1. a Si vacancy near the interface of SiO2 on Si(110), 4.7 Å into the Si from interface 1, at a site bonded to 4 Si: HSE06 (remark: one site in one model; one charge is only metastable; a nearby site is lower; a lower state of another sort isn't counted; this method missed its lab check) energy level above the valence band of silicon for a vertical change of charge state from +2 to +1 -0.07 eV, relaxation energy after the vertical transition from charge +2 to +1 0.17 eV, mass-weighted structural difference between the equilibrium geometries in charge states +2 and +1 4.8 amu^½ Å
2. H_i near the interfaces of HfO₂ with a SiO₂ interlayer on Si(001), Δz = 6.5 Å into Si from interface 1 (top (001) face, Si against SiO₂), 2 Si bonded in the +1 state, 1 Si in the -1 state: HSE06 (remark: one site in one model; a metastable level; this method missed its lab check; includes rebonding) energy level above the valence band of silicon for a vertical change of charge state from -1 to 0 0.32 eV, relaxation energy after the vertical transition from charge -1 to 0 0.36 eV, mass-weighted structural difference between the equilibrium geometries in charge states 0 and -1 5.0 amu^½ Å